Q: What does HSE06 on r²SCAN geometries give for an O atom (of a hydroxyl; neighbours Ga at 1.92 Å (which has 4 O), Ga at 1.96 Å (4 O); H at 0.967 Å; 0.97 Å from the defect) at an O vacancy holding two H (charge +2; as one H on metal and a hydroxyl; the missing O was bonded to 2 In and 1 Ga; nearest metals Ga at 1.7 Å, In at 2.0 Å, In at 2.4 Å, Ga at 3.3 Å and Zn at 3.8 Å) in low-density amorphous structure of InGaZnO₄ at 4.75 grams per cubic centimetre (remark: such values missed their lab check; a learned potential made the glass)?
A: The C_Q (e²qQ/h) of ¹⁷O is 8.22 MHz and the ηQ is 0.64.